Calculated properties

* SnGeS2 in Pmc21, two-dimensional structure, 1L nanosheet: DFT-LDA cleaving energy 0.6 J m⁻²
* 3R-MoSSe in R3m, sheet, 4 layers: PBE+D3(BJ) cleaving energy 0.6 J m⁻²
* δ-gallium monoselenide in P63mc, two-dimensional structure, number of layers: 2: DFT-LDA cleaving energy 0.1 J m⁻²
* Sn2SSe3 in Pm, two-dimensional structure, number of layers: 2: PBE+D3(BJ) cleaving energy 0.4 J m⁻²
* HfZrSe2Te2 in Pm, two-dimensional structure, 1L nanosheet: PBE+D3(BJ) cleaving energy 0.5 J m⁻²
* tolbachite (copper dichloride) in C2/m, two-dimensional structure, number of layers: 4: SevenNet-0+D3(BJ) (machine-learned potential) cleaving energy 0.2 J m⁻²
* WMoSe4 in Pmma, two-dimensional structure, number of layers: 2: PET-OMAD-S+D3(BJ) (machine-learned potential) cleaving energy 0.9 J m⁻²
* TaSnS4 in P2/m, two-dimensional structure, number of layers: 2: DFT-LDA cleaving energy 0.2 J m⁻²
* TiSnS4 in P2/m, two-dimensional structure, 1L nanosheet: PBE+D3(BJ) cleaving energy 0.4 J m⁻²
* AuH4CoO4 in P-1, sheet, 1 layer: r2SCAN+rVV10 (remark: doubtful: the cells may differ in a second way, such as a distortion that only some of them made, so their differences needn't come from the stated change) cleaving energy 0.1 J m⁻²
* BiSb3SeTe5 in Cm, two-dimensional structure, number of layers: 2: PBE+D3(BJ) cleaving energy 0.5 J m⁻²
* WSSe in P-3m1, two-dimensional structure, 1L nanosheet: DFT (PBE) (remark: doubtful: it includes the strain energy of another functional's geometry) cleaving energy -0.1 J m⁻²